Computed values

LaY2NbO7 (lanthanum yttrium niobium oxide) (space group Cmcm) by PBE → directionally averaged hole effective mass (harmonic mean) 1.957 m_e
ordered W0.6Mo0.4 (010) (space group Fmmm), 9.0 Å film by PBE → work function φ 4.77 eV
rutile iridium oxide (001), 4.7 Å film by PBE → average DOS within approximately ±0.2 eV of the Fermi level 1.068 states/eV per atom
LaSn2 (space group Cmmm), (100) surface, 9.1 Å film by revPBE → work function φ 3.07 eV
ordered Hf0.75Zr0.25N (space group Pm-3m) by SevenNet-0 (machine-learned potential) → mean atomic volume 11.8 Å^3/atom
TiSiO4 (titanium orthosilicate) (space group P21), (001)-oriented surface, 4.8 Å film by AM05 → conduction band minimum below the vacuum level 5.14 eV
NiTeSe (11-20) (space group P3m1), 5.6 Å film by PBEsol → average DOS within approximately ±0.2 eV of the Fermi level 0.697 states/eV per atom
ordered Si1.5Ge0.5C (110) (space group C2221), 4.5 Å film by PBEsol → mean nearest-neighbour distance 1.908 Å, film thickness t from the outermost nuclear positions 3.630 Å, minimum distance between any two atoms 1.815 Å
ordered ZnSe0.5Te0.5 (11-20) (space group P3m1), 4.1 Å film by PET-OMAD-S (machine-learned potential) → E_surf 0.25 J/m2
Sb2STe2 (space group R3m), nanosheet, 1 layer by r2SCAN+rVV10 → theoretical energy band gap 0.97 eV
ordered Mg0.5Zn0.375Cd0.125Te (space group R3m) by PBE+D4 → mean atomic volume 31.8 Å^3/atom
LiScO2 (lithium scandate) (space group I41/amd), neutral Sc monovacancy, 32-atom cell by PBEsol (remark: doubtful: the moment doesn't fit the electron count, so bands are partly filled on this k-mesh) → theoretical maximum bandgap in the neighbourhood of the Fermi energy 3.716 eV, theoretical occupied-unoccupied gap 0.000 eV